* clean Ru(0001) single-crystal surface, ordered monolayer of the carboxylic acid C12H22O2 (R-COOH → RCOO* + ½ H2, R = undec-10-enyl): BEEF-vdW on rev-vdW-DF2 geometries (remark: not checked against measurements; a small difference, which magnifies errors) reaction energy per added molecule (on going from 3.97 to 4.54 per nm², negative if favourable) -0.9 eV, reaction energy per added molecule (on going from 4.54 to 5.29 per nm², negative if favourable) -2.3 eV
* TaN (P-6m2), Ar_i diffusion, resting configuration: Ar substituting for N, displaced N atom pushed off its site, minimum-diffusivity direction within the (001) plane: RPBE + harmonic transition-state theory on rescaled r2SCAN geometries and vibrations (remark: not checked against measurements; the small cell strains the interstitial, raising its energy; a lower, broken-up form of the interstitial isn't counted; the small cell strains the saddle, raising its energy; a lower path may have been missed; most of the impurity would be trapped at vacancies, so a measured diffusivity would be lower; reaching this path from the most stable site may cost more) log10 of the diffusivity in m²/s (100 °C) -44.4, log10 of the diffusivity in m²/s (400 °C) -27.6, log10 of the diffusivity in m²/s (800 °C) -19.9, activation energy of diffusion (Arrhenius slope at 400 °C) 2.78 eV, log10 of the diffusion prefactor D0 in m²/s (400 °C) -6.8
* diamond cubic Si (Fd-3m), In on Si's site next to Pt on Si's site, net spin 1 μB at charge 0 and 0 μB at charge -1: HISS mass-weighted displacement ΔQ between the charge states (0/-1) 3.02 amu^½ Å, largest displacement of an atom between the charge states (0/-1) 0.16 Å
* amorphous Ga2O3, O atom (bonded to 3 Ga; 3.14 Å from the defect) at an O vacancy holding one H (charge +1; as H on metal; the missing O was bonded to 3 Ga; nearest metals Ga at 2.0 Å, Ga at 2.0 Å, Ga at 2.2 Å, Ga at 3.1 Å and Ga at 3.3 Å): LAK on r2SCAN geometries (remark: such values missed their lab check; a learned potential made the glass; the sign means little, as η is near 1) quadrupole coupling C_Q of ¹⁷O -4.46 MHz
* ligand-exchange reaction (cod)Pt(CH3)2 + Al(C2H5)3 → (cod)Pt(C2H5)(CH3) + Al(C2H5)2(CH3) in the gas phase, cod: 1,5-cyclooctadiene: PW6B95-D3(BJ)//ωB97X-D3(BJ) (remark: not checked against measurements) reaction enthalpy at 298 K -9.1 kJ/mol
* NH2O⁻-mediated Si–Ge bond scission in the SiGe model cluster SiH(GeH3)(OH)-GeH3 in water, microsolvated by 3 extra waters, 1 mol/L etchant, associative route: ωB97M-V/SMD//B3LYP-D4 (remark: this method missed its lab check) electronic energy of the product complex relative to the separated reactants -147.4 kJ/mol
* HfZrO4 (Pc), Ta_Hf-N_O complex, polar orthorhombic phase, Hf and Zr in alternate (001) planes, charge +1, spin 1/2, on the O site with 2 Hf and 1 Zr at a mean 2.11 Å, about C1 symmetry, nucleus: Ta with 1 N at 2.00 Å and 6 O at 2.01 to 2.17 Å, part of the defect, 2.0 Å from the atom with the most spin: r2SCAN on HSE06 geometries (remark: this charge is never the stable one) net spin on the atom (in its Voronoi cell) -0.014 electrons
* amorphous oxide of In and Zn in the atomic ratio 1:1, O atom (bonded to 1 In and 2 Zn at 1.85 to 2.02 Å), quenched sample no. 6, free of defects: r2SCAN with semicore states (remark: such values missed their lab check; a learned potential made the glass) quadrupole coupling C_Q of ¹⁷O 4.89 MHz